DFT results

HSE06 run on trigonal SrAg2SeTe in #156 finished: a-axis length = 4.587 Å, unit-cell parameter c = 7.490 Å, D_calc = 6.205 g/cm³, mean nearest-neighbour distance = 2.875 Å
HSE06 run on Zn2Ge2P3Sb in C2, -3.6% uniaxial strain along [010] finished: a-axis length = 12.51 Å, lattice parameter b = 5.417 Å, unit-cell parameter c = 5.725 Å, D_calc = 4.691 g/cm³, mean nearest-neighbour distance = 2.379 Å, minimum first-shell distance around Sb = 2.582 Å
r2SCAN run on B20 NiSi in P213, -2.4% uniaxial strain along [111] finished: a-axis length = 4.455 Å, D_calc = 6.522 g/cm³, mean nearest-neighbour distance = 2.331 Å, minimum first-shell distance around Si = 2.303 Å, largest Si–ligand distance in the first coordination shell = 2.424 Å, mean ε_trans = 0.864 % [experiment: unstrained NiSi (orthorhombic, Pnma): density = 5.92 g/cm³ (theoretical density)]
r2SCAN run on trigonal Ti2W7 in #164 finished: a-axis length = 4.480 Å, unit-cell parameter c = 8.184 Å, D_calc = 16.14 g/cm³, mean nearest-neighbour distance = 2.694 Å
r2SCAN run on monoclinic Pb6S5Se in #12 finished: a-axis length = 7.358 Å, lattice parameter b = 12.75 Å, unit-cell parameter c = 7.361 Å, D_calc = 7.563 g/cm³, mean nearest-neighbour distance = 2.980 Å, interaxial angle β in the conventional cell = 109.5 degrees
r2SCAN run on rhombohedral RbClF6 in #166 (remark: doubtful: two programs disagree under PBEsol) finished: a-axis length = 7.658 Å
r2SCAN run on rhombohedral MgZnO2 in #160, at p = 2.5 GPa finished: a-axis length = 3.211 Å, unit-cell parameter c = 15.63 Å, D_calc = 4.346 g/cm³, mean nearest-neighbour distance = 1.956 Å, minimum first-shell distance around O = 1.951 Å, largest O–ligand distance in the first coordination shell = 1.974 Å
r2SCAN run on monoclinic AlB3As4 in #8 finished: a-axis length = 11.79 Å, lattice parameter b = 3.522 Å, unit-cell parameter c = 6.211 Å, D_calc = 4.691 g/cm³, mean nearest-neighbour distance = 2.117 Å, interaxial angle β in the conventional cell = 99.54 degrees
r2SCAN run on hexagonal Ti6HfAl in #187 finished: a-axis length = 5.910 Å, unit-cell parameter c = 4.684 Å, D_calc = 5.776 g/cm³, mean nearest-neighbour distance = 2.893 Å
HSE06 run on SrAg2Se2 in P-3m1 finished: a-axis length = 4.461 Å, unit-cell parameter c = 7.257 Å, D_calc = 6.125 g/cm³, mean nearest-neighbour distance = 2.829 Å, minimum distance from Ag to any other atom = 2.758 Å
PBEsol run on tetragonal YNbSi in #129 finished: a-axis length = 3.963 Å, unit-cell parameter c = 7.705 Å, D_calc = 5.761 g/cm³, mean nearest-neighbour distance = 2.785 Å
HSE06 run on orthorhombic BeHg3S2Se2 in #42, -2% (001) biaxial strain finished: a-axis length = 7.980 Å, lattice parameter b = 8.073 Å, unit-cell parameter c = 11.73 Å, D_calc = 7.320 g/cm³, mean nearest-neighbour distance = 2.315 Å, minimum first-shell distance around Be = 2.099 Å